At the r2SCAN-L level, CoMo2 [No. 140] shows a calculated VBM–CBM gap of 0.0 eV.
At the HSE level, TiHfCSb [No. 187] shows a calculated VBM–CBM gap of 0.0 eV.
According to HSE, IrPTe [P213] has a calculated VBM–CBM gap of 1.5 eV.
At the HSE12s level, Sn3WS6Te2 [No. 156] (on the lattice of WMo3S6Te2) shows a calculated VBM–CBM gap of 0.0 eV.